Computed values

formula & symmetry & system & functional & remark & result \\
\hline
AuYO$_2$ & No. 166 & - & SG4 & - & hole mass (harmonic mean over directions) 0.544 m_e \\
CuBS2 & I-42d & Te substituting for Cu, 1 in 8 & r²SCAN & doubtful: the cells may differ in a second way, such as a distortion that only some of them made, so their differences needn't come from the stated change & mean distance from the doped site to its 4 nearest neighbours 2.596 Å \\